Simulation summary

At the r2SCAN level, a S–Ta defect pair (SO–TaHf) in monoclinic HfO2 (P21/c) (remark: the host may rearrange around S_O–Ta_Hf(+7); S_O–Ta_Hf(+7) may not be converged; a level of S_O–Ta_Hf may be missing) shows a metastable (7+/6+) thermodynamic transition level above the valence band edge of 0.51 eV.